tetragonal LaAuOSe in P4/nmm, No. 129 | DFT-PBEsol (remark: without LO-TO splitting) | top zone-centre optical mode 414 cm^-1
orthorhombic TaMoCo2 in Cmmm, No. 65 | AM05 (remark: doubtful: it includes the strain energy of another functional's geometry) | heat of formation -0.05 eV atom⁻¹
orthorhombic Sc4BiSb3 in Cmmm, No. 65 | mBEEF | volume per atom 25.7 Å3/atom
cubic Mg4Sc3Ag in Im-3m, No. 229 | SevenNet-l3i5 (machine-learned potential) | heat of formation -0.03 eV atom⁻¹
monoclinic Ga2Se2S in Cm, No. 8 | DFT-r2SCAN | maximum phonon frequency at Γ (simulation cell) 373.1 cm^-1 | excess enthalpy over a mechanical mixture of Cm Ga2S3 and Cm Ga2Se3 6.686 meV/atom
V3PtN in Pmmm | DFT-r2SCAN | electronic density of states near the Fermi level (within about 0.2 eV) 0.778 states/eV per atom
BaSrMgSb2 in Cmc21 | MACE-MPA-0 (machine-learned potential) | volume per atom 35.9 Å3/atom
orthorhombic TaRuPtPd in Pmmm, No. 47 | DFT-r2SCAN (remark: doubtful: differences from other cells or methods may come from unequal k-meshes, smearings or other settings; without LO-TO splitting) | top zone-centre optical mode 221 cm^-1
tetragonal Cs2NaNbSe4 in I-42m, No. 121 | DFT-PBEsol | static ε_r 8.4
hexagonal BaSrAs2 in P-6m2, No. 187 | DFT-r2SCAN | reciprocal of the direction-averaged inverse hole effective mass 0.731 m₀
hexagonal LiCu6Ge in P-6m2, No. 187 | MACE-MPA-0 (machine-learned potential) | single-crystal elastic constant C44 26.16 GPa | polycrystalline Poisson's ratio ν (Hill average) 0.376 | polycrystalline longitudinal elastic wave velocity v_l 4.332 km/s | shear sound speed (polycrystalline) 1.933 km/s | Debye temperature from elastic constants 280.6 K
Ruddlesden-Popper Ba2ZrO4 in I4/mmm, No. 139 | DFT-r2SCAN | softest optical mode frequency at q = 0 (negative if unstable) 82.52 cm^-1 | directionally averaged lattice thermal conductivity κ_L at 300 K 3.792 W/(m K) | phonon thermal conductivity κ_ph in the plane normal to c at 300 K 4.125 W/(m K) | directionally averaged lattice thermal conductivity at 300 K without isotope scattering 3.807 W/(m K)